DFT results

| Compound | Space group | Case | Theory | Remark | Result |
|---|---|---|---|---|---|
| InGaZnO4 | P2/m | Al on Ga's site next to N on O's site, Ga and Zn ordered in rows, charge +2, spin 1/2, on the O site with 2 Ga and 2 Zn at a mean 1.99 Å, about Cs symmetry, nucleus: Ga with 5 O at 1.87 to 2.17 Å, 4.23 Å from the atom with the most spin, mean of 2 alike | r2SCAN on HSE06 geometries | - | ⁶⁹Ga quadrupolar coupling constant C_Q -9.80 MHz; integrated spin magnetization in the atom's Voronoi volume 0.000 electrons |
| reaction Mo(OH)* + H* → Mo* + H2O* on Si-terminated Mo5Si3(110) | - | - | harmonic transition-state theory on rev-vdW-DF2 | this method missed its lab check on barriers; probably too high; only an estimate, as no saddle converged | log10 of the forward reaction rate per site in s⁻¹ at unit coverages and 200 °C -6.9; log10 of the forward reaction rate per site in s⁻¹ at unit coverages and 300 °C -3.3; log10 of the forward reaction rate per site in s⁻¹ at unit coverages and 400 °C -0.7; base-10 logarithm of the per-site reverse rate constant in s⁻¹ at 300 °C and unit coverages 13.1 |
| single Ir adatom at an W-substituted B-type step of Ir(111), with every second edge atom replaced by W | - | - | DFT-PBEsol | the same calculation in r2SCAN+rVV10 missed its lab check on metal adatoms; the added element's arrangement is assumed | E_ad at the lower side of the step edge (isolated-atom reference, negative = stable) -7.729 eV |
| amorphous ternary oxide containing gallium and zinc in a mole ratio of 1 to 1 | - | Ga atom (bonded to 4 O; 3.71 Å from the defect) at an O vacancy holding two H (charge +2; as one H on metal and a hydroxyl; the missing O was bonded to 2 Ga and 2 Zn; nearest metals Ga at 1.8 Å, Zn at 2.6 Å, Zn at 2.9 Å, Ga at 3.0 Å and Zn at 3.1 Å) | HSE06 on r2SCAN geometries | such values missed their lab check; a learned potential made the glass; the sign means little, as η is near 1 | ⁷¹Ga NMR quadrupolar coupling parameter C_Q 12.2 MHz |
| amorphous ternary oxide containing indium and gallium in a mole ratio of 1 to 1 | - | In atom (bonded to 5 O; 2.62 Å from the defect) at interstitial H (charge -1; as a hydroxyl; nearest metals In at 2.6 Å, In at 2.7 Å, Ga at 2.8 Å, In at 2.8 Å and In at 3.0 Å) | DFT-r2SCAN | such values missed their lab check, which had only other elements; a learned potential made the glass; the structure isn't a minimum in HSE06; metals trap two of the electrons, and in HSE06 such forms are almost never as stable as charge +1; includes a lasting rearrangement of the glass; the sign means little, as η is near 1 | ¹¹⁵In nuclear quadrupole coupling constant (C_Q) 295 MHz; asymmetry η_Q of the quadrupole coupling tensor 0.98 |
| Ba3CrN3 | P63/m | r2SCAN structure | DFT-r2SCAN | the structure isn't fully relaxed | mean Fermi velocity v_F 3.33 ×10⁵ m/s |
| an isolated pair of neutral Co and Au atoms | - | lowest electronic state found, relative to the separate atoms | scalar-relativistic Hartree-Fock | not checked against measurements | pair potential V(r) at r = 0.35 Å 7594.9 eV; pair potential V(r) at r = 0.4 Å 5149.6 eV; pair potential V(r) at r = 0.45 Å 3619.5 eV; pair potential V(r) at r = 0.5 Å 2611.7 eV; pair potential V(r) at r = 0.6 Å 1397.3 eV; pair potential V(r) at r = 0.7 Å 764.2 eV |
| the reaction Ta(cyclo[CCHCHCHCH])(CO)4* → Ta(CO)4* + cyclo[CCHCHCHCH]* on Al-terminated Al3Ta(110) | - | - | harmonic transition-state theory on rev-vdW-DF2 | this method missed its lab check on barriers | log10(k_1/s⁻¹), forward step, T = 200 °C 9.9; log10(k_1/s⁻¹), forward step, T = 300 °C 10.5; log10(k_1/s⁻¹), forward step, T = 400 °C 10.9; base-10 logarithm of the per-site reverse rate constant in s⁻¹ at 300 °C and unit coverages 9.8 |
| pristine Cu(111) | - | reaction CH3O3S* + H2O → MeSO3H + OH* at a full inhibitor layer of methanesulfonic acid (bound by MeSO3H → CH3SO3* + ½ H2; 5.4 per nm²), 1.48 nm² of surface per supercell | RPBE//r2SCAN+rVV10 | r2SCAN+rVV10 missed its lab check on layers' densities and losses; other bonds change too | E_TS relative to the separated reactants 0.62 eV; energy of the adsorbed products relative to the separated reactants 0.25 eV; net reaction energy with reactants and products at infinite separation -0.30 eV; gaseous product desorption energy -0.54 eV |
| amorphous In-Ga-Zn-O (In:Ga:Zn = 2:2:1) | - | O atom (bonded to 2 In and 2 Zn; 2.51 Å from the defect) at interstitial H (charge -1; as a hydroxyl; nearest metals Ga at 2.4 Å, In at 2.4 Å, Zn at 2.5 Å, Zn at 2.7 Å and In at 3.1 Å) | DFT-r2SCAN | such values missed their lab check; a learned potential made the glass; metals trap two of the electrons, and in HSE06 such forms are almost never as stable as charge +1; includes a lasting rearrangement of the glass | ¹⁷O quadrupole coupling constant (C_Q) 3.33 MHz; asymmetry η_Q of the quadrupole coupling tensor 0.76 |
| hexagonal La2O3 | P-3m1, trigonal | strontium substituting for lanthanum (Sr_La) | DFT-r2SCAN | - | Bader charge of the Sr atom in charge state +1 1.57 e; Bader charge of the Sr atom in charge state -1 1.57 e |
| gaseous BCl2(dmae) | - | name: dichloro(2-dimethylaminoethoxy)borane | ωB97M-V//ωB97X-D3(BJ) | - | O 2p component of the MO emptied upon vertical ionization 49 %; Cl 3p component of the MO emptied upon vertical ionization 36 %; H 1s component of the MO emptied upon vertical ionization 8 %; √⟨r²⟩ of the orbital emptied upon vertical ionization 1.9 Å |
| monoclinic ZrO2 | - | tantalum substituting for zirconium (Ta_Zr), lowest-energy configuration for each charge state | DD-r2SCAN | the supercell may bias an open shell's anisotropy; not checked against measurements | lowest principal value of the force dipole tensor at defect charge q = 0 (positive when it dilates the crystal) -6.1 eV; intermediate eigenvalue of the elastic dipole tensor in charge state 0 (positive for lattice expansion) -3.0 eV; maximum eigenvalue of the elastic dipole tensor P_ij for q = 0 (positive = expansive) -0.6 eV |
| Ni(tmeda)(CH3)Cl adsorbed on Ni(111) | - | tmeda: tetramethylethylenediamine | rev-vdW-DF2 | - | max. C-N bond length (adsorbate) 1.49 Å; C–C bond length in the adsorbate 1.52 Å; length of the Ni–N bond in the adsorbed state 2.17 Å; length of the Ni–Cl bond in the adsorbed state 2.39 Å |
| SF6 adsorption on clean P4_2/mnm TiO2(110) | - | adsorbed as the whole molecule, 0.87 per square nanometre | r2SCAN+rVV10 | - | min. d(F–Ti), adsorbate F to surface Ti 2.61 Å; maximum change in S–F bond length upon adsorption 0.030 Å |
| otherwise H-terminated Si(110) | - | reaction GeCl4(g) → GeCl3* + Cl* (dissociative adsorption) at two top atoms that surface each other across a trough (bare Si and bare Si), slab model with a 1.25 nm² lateral cell | rev-vdW-DF2//r2SCAN+rVV10 | not checked against measurements | pre-reaction adsorption energy, negative when bound -0.37 eV; reaction energy relative to the separated reactants -2.99 eV |
| amorphous HfO2 on amorphous InGaZn4O7 | - | Ga atom (bonded to 3 O at 1.80 to 1.87 Å and 1 F at 1.91 Å; bonded to the added F; 0.4 Å into the amorphous InGaZn4O7 from the interface) at an O vacancy with added F (charge +1; 0.3 Å into the amorphous InGaZn4O7 from the interface) in a stack | HSE06 ΔSCF | atoms' shifts narrowly missed their lab check; one small model of the interface | Ga 2p core-level shift with respect to the mean binding energy in the interior of a-InGaZn4O7 without the defect 0.45 eV |
| CHCHCCHCH* → CHCHC* + C2H2* on Al-terminated θ-CuAl2(001) | - | - | r2SCAN+rVV10//rev-vdW-DF2 | not checked against measurements | energy of reaction with all species adsorbed separately 0.79 eV |
| amorphous In-Zn oxide (In:Zn = 1:1) | - | O atom (bonded to 4 Zn at 1.93 to 2.04 Å), defect-free, quenched sample 3 | r2SCAN with semicore states | such values missed their lab check; a learned potential made the glass | ¹⁷O quadrupole coupling constant (C_Q) 2.41 MHz |
| initially clean Pt(110) after adsorption of 1.1 Cl atoms per nm² | - | periodic surface cell, 0.87 nm² in area | r2SCAN+rVV10 | its electronic state is in doubt; r2SCAN+rVV10's magnetism here may be an artefact | initial mean Bader charge of surface Pt later bonded to 1 added Cl -0.03 e; average Bader charge on surface Pt atoms with 1 added Cl, after surface modification 0.12 e; d_bb(Pt–Pt), mean over intact back bonds, before modification, surface Pt bonded to 1 added Cl 2.705 Å; mean bond distance from surface Pt carrying 1 added Cl to its back-bonded Pt neighbours, intact bonds, after modification 2.729 Å |
| HBr adsorbed on bare Ti(0001) | - | coverage 0.84 per nm², intact | RPBE | the slab's magnetism is unchecked; at best metastable, as a reacted form is lower in r2SCAN+rVV10 | min. d(Br–Ti), adsorbate Br to surface Ti 2.94 Å |
| an isolated pair of neutral Ar and Hg atoms | - | lowest electronic state found, relative to the separate atoms | scalar-relativistic PBE0 | not checked against measurements | pair potential V(r) at r = 2.2 Å 2.423 eV; pair potential V(r) at r = 2.4 Å 1.314 eV; pair potential V(r) at r = 2.6 Å 0.710 eV; pair potential V(r) at r = 2.8 Å 0.378 eV; pair potential V(r) at r = 3 Å 0.196 eV; pair potential V(r) at r = 3.25 Å 0.080 eV |
| Ti(NH2)(HI)I2* dissociation into Ti(NH2)I2* and HI* on the N/Ti-terminated TiN(100) surface | - | - | rev-vdW-DF2 | this method puts whole depositions too far uphill; a bond is so stretched that an adsorbate may be little more than its pieces | energy of reaction with all species adsorbed separately 0.11 eV |
| HBr(ads) on Si0.5Ge0.5(100)-(2×1)-Cl, with two Cl per dimer, one on each atom | - | adsorbed as the whole molecule, 0.82 per square nanometre | ωB97M-V//r2SCAN+rVV10 | not checked against measurements; one random arrangement of the alloy | binding energy to the surface (negative if bound) -0.17 eV |
| bare α-Al2O3(0001) | - | ordered monolayer of the thiol C11H24OS (R-SH → RS* + H*, R = 11-hydroxyundecyl, H* on a surface anion), 2.56 molecules per nm², 1 per cell | BEEF-vdW on rev-vdW-DF2 geometries | this kind of calculation missed its lab check; such changes were mostly too negative | Φ_coated − Φ_uncoated (step in E_vac at zero band bending) 0.55 eV |
| SiO2/GaN (polar faces) | - | N vacancy (charge -1; 5.9 Å into the GaN from the interface at the N face (000-1) of GaN; nearest its centre are Ga at 1.8 Å, Ga at 1.8 Å and Ga at 1.8 Å) in a stack | PBEsol on HSE06 geometries | atoms' shifts narrowly missed their lab check; one small model of the interface | change in Ga 2p binding energy on introducing the defect (initial-state model, single atom, lower in value of 2 kinds of site 1.8 Å from the defect centre) -0.33 eV; defect-induced Ga 2p XPS binding energy shift in the initial-state approximation, averaged over the 2 atoms forming the higher-valued of 2 sets located 1.8 Å from the center of the defect -0.25 eV; defect-induced initial-state Ga 2p core-level shift for one atom 1.9 Å from the defect center -0.34 eV; mean initial-state N 1s core-level shift (CLS) in binding energy due to the defect for 3 atoms at 3.0 Å from its centre -0.22 eV; change in N 1s binding energy on introducing the defect (initial-state model, single atom, lower in value of 2 kinds of site 3.1 Å from the defect centre) -0.30 eV; defect-induced ΔE_B(N 1s) (initial state, one atom 3.1 Å from the defect center, higher of 2 distinct values there) -0.23 eV |
| gas-phase ion-pair formation e⁻ + MoO(OMe) → Mo(OMe)⁺ + O⁻ + e⁻ | - | - | ωB97M-V//ωB97X-D3(BJ) | not checked against measurements; unsure, as CCSD(T) disagrees | thermodynamic threshold (T = 0 K) 12.24 eV |
| pristine W(110) | - | reaction MoOCl4 → MoOCl3* + Cl* at a full inhibitor layer of aniline (bound by aniline → C6H6N* + ½ H2; 2.0 per nm²), 1.48 nm² slab cell, gas phase at 10 Pa | transition-state theory on rev-vdW-DF2//r2SCAN+rVV10 | not checked against measurements; with estimated vibrations | Arrhenius activation energy of the reaction from the adsorbed state at 400 °C 0.63 eV; log10[k(400 °C)/s⁻¹] for the adsorbed precursor state reacting 8.5; log10 k_r (reverse reaction, k_r in s⁻¹) at 400 °C 10.5; log10 of the one-way (forward) rate per site in s⁻¹ at 400 °C, with no reverse reaction 4.1 |
| wurtzite AlN | - | carbon substituting for aluminum (C_Al), charge -2, spin 1/2, about Cs symmetry, nucleus: Al with 4 N at 1.89 to 1.98 Å and 1 C at 2.13 Å, 2.13 Å from the atom with the most spin, mean of 2 alike | PBEsol on HSE06 geometries | this charge is never the stable one | ²⁷Al nuclear quadrupole coupling constant (NQCC) -2.48 MHz; integrated spin magnetization in the atom's Voronoi volume 0.015 electrons |
| layered hexagonal phase of ZnO with a magnesium cation fraction of 16.7%, constrained to stay flat | - | in-plane lattice fixed to that of wurtzite (0001) at -2% biaxial strain, one Zn40Mg8O48 special quasirandom structure | r2SCAN+rVV10 | - | mean Bader charge on Zn atoms 1.28 e; mean Bader charge on Mg atoms 1.74 e; mean Bader charge on O atoms -1.35 e |
| interfacial B in the Rh(111)/SiO2(0001) coincidence interface (crystalline SiO2, α-quartz structure, O-terminated) | - | one solute per 0.81 nm² of interface, lattice-matched at 13:4 surface cells with a 13.9° twist, mismatch strain of -1.5% and -1.5% taken up by SiO2 | DFT-r2SCAN | this method missed its lab check; an idealized interface, with no sites tried inside the SiO2; the host has moments that may be an artifact; the fracture surfaces are metastable; the bare oxygen-rich face may have a lower form | Rice-Wang change in work of separation per solute atom, solute on the Rh fracture surface (negative if embrittling) 1.11 eV; ΔW_sep per unit area, solute staying with the Rh slab on separation 0.22 J/m^2 |
| the gas-phase dissociation IF6⁺ → IF5 + F⁺ | - | - | ωB97M-V//ωB97X-D3(BJ) | not checked against measurements; unsure, as CCSD(T) disagrees | 0 K dissociation energy 8.01 eV |